When Mn<sub>2</sub>CuSnGe in Pmma is calculated with r²SCAN, the Ge-site V<sub>zz</sub> is 19.8 ×10²¹ V/m², the η<sub>Q</sub>(Ge) is 0.46, the magnitude of e²qQ/h at the Ge site is 93.9 MHz and the highest-frequency Ge NQR line is 15.4 MHz.
We ran r²SCAN on Ni<sub>3</sub>Rh<sub>4</sub>Si in I4/mmm and found that its Rh atomic magnetic moment μ(Rh) is 0.24 Bohr magnetons.